At the PET-MAD-S 1.6 (machine-learned potential) level, Mg4ZnS2Se3 (Imm2) shows a volume of 24.1 Å^3/atom. According to r2SCAN+rVV10, Mg2Zn2SnWO8 (No. 12) has a D(E) averaged from about 0.4 eV below to about 0.4 eV above EF of 0.205 states/eV per atom.